Computed values

Q: What does r2SCAN with spin–orbit coupling give for electrons as charge carriers in tetragonal ZnGaAlSe₄ [I4̄, no. 82]?
A: The maximum power factor divided by relaxation time at room temperature with a Seebeck coefficient magnitude of at least 100 μV/K is 1.8 ×10¹⁰ W/(m K² s) and the maximum power factor divided by relaxation time at 600 K with a Seebeck coefficient magnitude of at least 100 μV/K is 5.7 ×10¹⁰ W/(m K² s).

Q: What does HSE06 with spin–orbit coupling give for electrons as charge carriers in orthorhombic YBi₃V₄O₁₆ [C222, no. 21]?
A: The absolute Seebeck coefficient S(T = 600 K) at doping level N = 1e+18 cm⁻³ is -733 uV/K, the absolute Seebeck coefficient S(T = 600 K) at doping level N = 1e+19 cm⁻³ is -534 uV/K, the absolute Seebeck coefficient S(T = 600 K) at doping level N = 1e+20 cm⁻³ is -336 uV/K and the absolute Seebeck coefficient S(T = 600 K) at doping level N = 1e+21 cm⁻³ is -138 uV/K.

Task: estimate the DFT (r2SCAN) result for monoclinic NdAl₃(BO₃)₄ [C2/c, no. 15] (at 600 K).
Answer: cubic-to-harmonic force ratio in percent at classical thermal displacements 16, % of heat-carrying phonon scattering from 4ph processes 11 and percentage contribution of tunneling to thermal conductivity 28

Q: What does DFT (r2SCAN) give for Ba5Y8Zn4O21 [I4/m] (at 600 K)?
A: The cutoff frequency for 50% of the phonon heat transport is 49 cm-1 and the cutoff frequency for 90% of the phonon heat transport is 204 cm-1.